DFT results

crystal & symmetry & case & theory & result \\
\hline
CuLa2Si3 & P-6m2, #187 & barium substituting for lanthanum, 1 of 8 replaced & GGA-PBE & electronic density of states near the Fermi level (within about 0.4 eV) 0.544 states/eV per atom \\
Ge3N8Si2Sn & Pm, #6 & neutral nitrogen self-interstitial, cell size N_atoms = 28 & r²SCAN & net spin magnetization integrated over the cell 1 μB; maximum spin magnetic moment on a single atom 0.269 μB \\